At the r²SCAN+rVV10 level, the etch step F2(g) → F (on a further Si and a further Si) + F (on a further Si), with the surface's Si-Si parted (the first reaction of F2 near the Sn-Si back bond of (*Si)SnF3; once the site has reacted with 2 F2; Sn in place of the reacting Si atom) on fluorine-passivated Si(100)-2×1 surface with one fluorine atom on each dimer atom (1.18 nm² cell) (remark: its k-points omit Γ, so the gap may be too wide) shows a calculated gap between the highest occupied and lowest unoccupied levels of the thin slab before reaction, including surface states of 1.63 eV and a calculated band gap of the thin slab with adsorbed products, including surface states of 1.05 eV.
At the scalar-relativistic CCSD(T) level, an isolated system of one neutral molybdenum atom and one neutral indium atom (lowest electronic state found, head-on collision, by centre-of-mass energy) (remark: not checked against measurements; less sure, as one determinant describes the pair poorly) shows a minimum approach distance at an energy of 10 eV of 1.773 Å and a minimum approach distance at an energy of 30 eV of 1.510 Å.
At the detailed balance with unit sticking on rev-vdW-DF2 level, SiH₂I₂ adsorbate on the silicon-terminated (111) face of TiSi₂ in the C54 structure (remark: this method missed its lab check on binding energies; a pose with a barely broken bond is lower; some starts fell apart, so it may be short-lived) shows a log10 of the rate constant for desorption in s⁻¹ at 200 °C of 11.8, a log10 of the rate constant for desorption in s⁻¹ at 300 °C of 12.6 and a log10 of the rate constant for desorption in s⁻¹ at 400 °C of 13.1.
At the rev-vdW-DF2 level, the reaction 1/2 [CoCl2]2(g) + SiCl4(g) + 3 H2(g) → CoSi(s) + 6 HCl(g) (remark: this method missed its lab check, putting depositions too far uphill) shows a reaction energy (electronic) of 1.04 eV, a Gibbs free energy of reaction at 200 °C and 1 bar partial pressure of each gas of 0.09 eV, a Gibbs free energy of reaction at 300 °C and 1 bar partial pressure of each gas of -0.11 eV and a Gibbs free energy of reaction at 400 °C and 1 bar partial pressure of each gas of -0.31 eV.
According to rev-vdW-DF2, the (211) face of titanium trialuminide in I4/mmm, No. 139 (outer planes as cut: Al/Al/Al/Ti at depths of 0.0/0.4/0.8/1.3 Å, axes: 3.8 × 3.8 × 8.6 Å) (remark: not checked against measurements) has a work function φ of 4.38 eV.
At the r²SCAN ΔSCF on r²SCAN+rVV10 geometries level, an O atom (bonded to S) of intact adsorbed MeSO3H on surface of dried amorphous SiO₂, with exposed Si atoms under strain and 1.4 free OH per square nanometre (coverage 0.69 per nm²) (remark: its lab check passed, but had no case like this; one small patch, and a learned potential made the glass; the surface is metastable, as it has a lower form; at best metastable, as a reacted form is lower) shows an O 1s BE (vs. E_vac of the adsorbate-free surface, one-point calibration to experiment) of 538.99 eV, an O 1s binding energy shift relative to the substrate peak of 0.83 eV, an O 1s initial-state shift vs. the substrate line of 0.67 eV and an O 1s XPS shift due to final-state effects, measured from the substrate's own peak of 0.16 eV.
According to HSE06-D3(BJ)//r²SCAN+rVV10, the reaction O-H* + RuCpEt(CO)2 → O-Ru(C5H5)(CO)2* + C2H6 (RuCpEt(CO)2 = dicarbonyl(cyclopentadienyl)(ethyl)ruthenium) on amorphous Al₂O₃ with 7.2 OH/nm² (1.11 nm² cell) (remark: r2SCAN+rVV10 missed its lab check on barriers; one patch of a glass that a learned potential made; the saddle may be that of another motion; the slab has a lower form) has a saddle-point energy relative to the isolated reactants of 0.79 eV.
At the HSE06 on r²SCAN geometries level, an O atom (neighbours Zn at 1.90 Å (which has 3 O), In at 2.19 Å (5 O), Zn at 2.22 Å (5 O), In at 2.25 Å (6 O); 3.28 Å from the defect) at an O vacancy (charge +1; the missing O was bonded to 2 In, 1 Ga and 1 Zn; nearest metals Zn at 1.8 Å, In at 2.0 Å, Ga at 2.1 Å, In at 3.1 Å and Ga at 3.6 Å) in a-InGaZnO₄ (cooling rate 3 K/ps) (remark: a learned potential made the glass; it may ionize in a larger cell; this form is never the stable one in HSE06) shows a site-projected s spin magnetisation (PAW sphere) of 0.004 electrons and an α minus β p-electron population in the atom's PAW sphere of 0.035 electrons.
According to scalar-relativistic LDA, an isolated system of one neutral fluorine atom and one neutral arsenic atom (lowest electronic state found, relative to the separate atoms) (remark: not checked against measurements) has a potential energy of interaction with the atoms 1 Å apart of 35.59 eV, a potential energy of interaction with the atoms 1.1 Å apart of 17.35 eV, a potential energy of interaction with the atoms 1.2 Å apart of 6.812 eV, a potential energy of interaction with the atoms 1.3 Å apart of 0.800 eV, a potential energy of interaction with the atoms 1.4 Å apart of -2.554 eV and a potential energy of interaction with the atoms 1.5 Å apart of -4.341 eV.
According to GGA-PBEsol, rutile-structured TiO₂ with Ti-site Sn substitution (1 in 8 f.u.) ((101) film clamped to the lattice of SnO2, space group P1, the ideal rutile cell's axes, single domain at 0 K and fixed strain) (remark: the same calculation in r2SCAN+rVV10 missed its lab check; for one orientation of the dopants; the cell is polar, so this may be a frozen ferroelectric's response; r2SCAN+rVV10 missed a lab check of how strain shifts anatase's soft mode; undoped rutile TiO2 comes out much too soft) has an out-of-plane ΔP at 1 MV/cm (softer polarity) of 9.11 μC/cm2 and a stored energy density U (E = 1 MV/cm, out of plane, softer polarity) of 4.54 J/cm³.
At the r²SCAN+rVV10 level, Al–Si co-doped polar o-phase Hf₀.₅Zr₀.₅O₂ (Pca2_1) with Al on 12.5% and Si on 6.25% of cation sites, compensated by vacancies on 3.12% of O sites (stress-free, one quasi-random Hf13Zr13Al4Si2O62 cell) (remark: the polar phase is strongly distorted) shows a mass density ρ of 7.415 g cm⁻³ and an effective phonon frequency of the polar modes of 290 cm-1.
According to HSE, H_O (one H on an O site) in amorphous In-Ga-Zn oxide with In:Ga:Zn = 1:3:2 (mean over sites) (remark: a learned potential made the glass; not checked against measurements) has a lowest Eb, metal-bound H → OH, single hop, charge +1 of 1.27 eV and a lowest barrier for a single H hop between metal atoms, charge state +1 of 1.72 eV.
At the a collision-limit estimate on ωB97M-V//PBE0-D3(BJ) level, the gas-phase reaction Si(NHMe)4 → Si(NHMe)3 + NHMe (remark: not checked against measurements) shows an upper limit of log10 k∞ (k∞ in s⁻¹) at 200 °C of -29.0, an upper limit of log10 k∞ (k∞ in s⁻¹) at 300 °C of -20.3 and an upper limit of log10 k∞ (k∞ in s⁻¹) at 400 °C of -14.3.
At the rev-vdW-DF2 level, the band of the symmetric N-H stretch of weakly hydrogen-bonded NH2 bonded to Si (2 modes per cell) at the reacting site after the step N-MoF5* + N2H4 → N-MoF4(NHNH2)* + HF (earlier: MoF6 binds at N-H and loses F as HF; one surface proton had also moved) on (0001) surface of β-Si₃N₄ bearing 6.0 NH₂ and 6.0 NH per square nanometer (1.5 nm² cell) (remark: not checked against measurements; the product may have lower forms) shows an out-of-plane IR intensity per cell of 2.8 km/mol.
According to LDA on rescaled PBEsol geometries, the step along [001] on the (110) surface of WSi2 (C11b structure, unreconstructed, one layer high, from the vicinal (210) surface with terraces 6.8 Å wide) (remark: such dipoles came out smaller than the few measured ones) has a step dipole moment per repeat unit (positive when it reduces the work function) of -0.474 D.
According to DD-PBE0 on HSE06 geometries, a nearest-neighbor La_Hf–V_O pair in monoclinic hafnium(IV) oxide in P2₁/c, No. 14 (charge 0, spin 1/2, on the O site with 3 Hf at a mean 2.08 Å, about C1 symmetry, nucleus: Hf with 6 O at 2.01 to 2.24 Å, 3.57 Å from the atom with the most spin) (remark: hardly checked against measurements for such a metal; the orbital term is left out, and may be large; the isotropic part lacks core polarization) has a ¹⁷⁷Hf Fermi contact hyperfine interaction of 110 MHz and a ¹⁷⁷Hf dipolar HFC A_dip (A∥ = A_iso + 2A_dip) of 13.0 MHz.
According to PBEsol on r²SCAN geometries, Sc interstitial in a-Si₃N₄ (Fermi level at mid-gap) (remark: not checked against measurements; a learned potential made the glass; the guest binds to a flaw of the glass in some cells) has a stable charge state q of 1 e.
According to r²SCAN+rVV10, Y–Ce co-doped polar o-phase ZrO₂ (Pca2_1) with Y on 6.25% and Ce on 3.12% of cation sites, compensated by vacancies on 1.56% of O sites (stress-free, one quasi-random Zr29Y2CeO63 cell, uniform polarization reversal through the tetragonal structure) (remark: not checked against measurements) has a polarisation switching barrier of 31.9 meV per formula unit, a total energy change on polarization reversal with the dopant configuration frozen of 23.2 meV per formula unit and a Ps along c (ΔP/2) of 45.4 μC/cm2.
According to HSE, V_O in cubic yttrium sesquioxide (charge +1, spin 1/2, about C1 symmetry, nucleus: Y with 5 O at 2.18 to 2.30 Å, 4.25 Å from the atom with the most spin) (remark: hardly checked against measurements for such a metal; the orbital term is left out, and may be large; the isotropic part lacks core polarization) has a ⁸⁹Y isotropic hyperfine coupling constant of -56.6 MHz and a ⁸⁹Y dipolar hyperfine coupling constant T (A∥ = A_iso + 2T) of -4.26 MHz.
According to r²SCAN, oxygen vacancy near the a-HfO₂/a-InGa₃Zn₂O₈ interface (0.1 Å into the amorphous HfO2 from interface 2) (remark: one site in one model; one charge is only metastable; the same calculation in HSE06 missed its lab check) has an Et − Ev (+1/0), a-InGa₃Zn₂O₈ of 1.73 eV.
According to DD-r²SCAN, a nearest-neighbor Mg_Si–V_C pair in 4H-carborundum in P6₃mc, No. 186 (on the hexagonal site of Si and the quasi-cubic site of C, net spin 1 μB at charge +1 and 0 μB at charge 0) (remark: such values missed their lab check) has a structural relaxation energy of the q = +1 state from the atomic positions of the q = 0 state of 0.36 eV, a Huang–Rhys S of the final charge state +1 after a vertical transition at the geometry of charge state 0 of 5.7, a ħω_eff, charge state q = +1, along the +1/0 configuration coordinate of 54 meV, a structural relaxation energy of the q = 0 state from the atomic positions of the q = +1 state of 0.44 eV, a Huang–Rhys S of the final charge state 0 after a vertical transition at the geometry of charge state +1 of 6.5 and a ħω_eff, charge state q = 0, along the +1/0 configuration coordinate of 61 meV.
At the r²SCAN+rVV10 level, a freestanding 10-cation-layer (010) slab cleaved from bulk C2/m β-Ga₂O₃ (indexed on a 12.2 × 3.0 × 5.8 Å cell, with 2 H2O taken up on each face per 69 Å² cell) (remark: not checked against measurements) shows an out-of-plane distance between metal-ion layers 1 and 2, numbered from each free surface and averaged over the two of 1.565 Å, an out-of-plane distance between metal-ion layers 2 and 3, numbered from each free surface and averaged over the two of 1.488 Å, an out-of-plane distance between metal-ion layers 3 and 4, numbered from each free surface and averaged over the two of 1.549 Å, an out-of-plane distance between metal-ion layers 4 and 5, numbered from each free surface and averaged over the two of 1.503 Å and an out-of-plane distance between metal-ion layers 5 and 6, numbered from each free surface and averaged over the two of 1.536 Å.
At the LAK on r²SCAN geometries level, an In atom (bonded to 6 O; to 5 O without the defect; 3.98 Å from the defect) at an O vacancy holding one H (charge -1; as H on metal; the missing O was bonded to 3 In; nearest metals In at 2.1 Å, In at 2.4 Å, In at 2.5 Å, In at 3.2 Å and In at 3.6 Å) in amorphous In2O3 (remark: such values missed their lab check, which had only other elements; a learned potential made the glass; it may ionize in a larger cell; metals trap two of the electrons, and in HSE06 such forms are almost never as stable as charge +1; includes a lasting rearrangement of the glass) shows a ¹¹⁵In nuclear quadrupole coupling constant (C_Q) of -296 MHz.
At the PBE0-D3(BJ)//ωB97X-D3(BJ) level, the gas-phase dissociative ionization e⁻ + AlMe3 → AlMe2 + CH3⁺ + 2 e⁻ (remark: not checked against measurements) shows a thermochemical threshold at 0 K of 13.37 eV.
At the RPBE//PBE0-D3(BJ) level, the gas-phase reaction SiH3Cl → SiH3 + Cl (remark: not checked against measurements) shows a reaction enthalpy at 298 K of 420.2 kJ mol⁻¹.
At the PBE0-D3(BJ)//ωB97X-D3(BJ) level, the gas-phase dissociation SnCl2(OtBu) → SnCl(OtBu) + Cl (remark: not checked against measurements) shows a ΔE_diss(0 K) of 1.93 eV.
According to r²SCAN+rVV10, one antimony atom on an unsupported 1H-phase WSe₂ monolayer with one selenium vacancy on the upper side (remark: not checked against measurements) has a through-layer migration barrier for an atom landing on the upper face, relative to its landing site of 6.31 eV and a ΔE‡ for upward passage through the sheet, relative to the landing site on the lower face of 3.25 eV.
According to dielectric-dependent range-separated hybrid r²SCAN, P on Se's site beside a vacancy of Se across the layer in free-standing monolayer 2H-WSe2 (remark: such values missed their lab check) has a charge-state transition level (+/0) referenced to the VBM of 0.39 eV, a charge-state transition level (+/0) under the CBM of 2.19 eV, a (+1/0) transition level referenced to vacuum of -5.38 eV, a charge-state transition level (0/-) referenced to the VBM of 1.10 eV, a charge-state transition level (0/-) under the CBM of 1.48 eV and a (0/-1) transition level referenced to vacuum of -4.67 eV.
According to optB88-vdW//rev-vdW-DF2, the dissociation of adsorbed CH₃O into adsorbed HCHO and H on Mo/Si-terminated tetragonal MoSi₂(110) (remark: the same calculation in rev-vdW-DF2 missed its lab check) has an activation energy from the adsorbed reactant of 1.11 eV.
At the GGA-PBEsol level, substitutional Al on the Si site at the Si-terminated CoSi₂(111)/β-Si₃N₄(0001) coincidence interface (one solute atom per 0.49 nm², matched at 4:1 surface cells, rotated by 0°, Si3N4 strained by -1.2% and -1.2%) (remark: not checked against measurements; an idealized interface, with no sites tried inside the Si3N4) shows a min E_seg vs. substitutional solute in bulk CoSi₂ (E_seg < 0: segregation favored) of -0.24 eV.
At the transition-state theory on r²SCAN-D4//PBE0-D3(BJ) level, the gas-phase reaction In(iPr-fmd)3 + NH3 → In(NH2)(iPr-fmd)2 + HiPr-fmd (iPr-fmd: N,N'-diisopropylformamidinato) (remark: not checked against measurements; the saddle lies below the separated products; the barrier from the reactants' complex may be much higher) shows a base-10 logarithm of the per-molecule reaction rate in s⁻¹ at 200 °C and p(co-reactant) = 100 Pa of 2.8, a base-10 logarithm of the per-molecule reaction rate in s⁻¹ at 300 °C and p(co-reactant) = 100 Pa of 3.9 and a base-10 logarithm of the per-molecule reaction rate in s⁻¹ at 400 °C and p(co-reactant) = 100 Pa of 3.9.
According to rev-vdW-DF2, the elementary step CHC* + * → C2* + H* on RuAl(100) with Al termination (remark: this method missed its lab check) has an activation energy from the adsorbed reactant of 0.69 eV.